| crystal | space group | theory | V/N [Å³/atom] |
|---|---|---|---|
| SrLaCuTeSe2 | Cmcm | r2SCAN+rVV10 | 28.8 |